F at an interstitial site of the Σ5 (210)[001] symmetrical tilt boundary in CsCl-structured RuAl (1 solute atom per 1.19 nm²) was studied in DFT-r2SCAN (remark: not checked against measurements), where its interstitial segregation energy from bulk RuAl at the lowest-energy segregation site (negative if exothermic) equals -1.75 eV.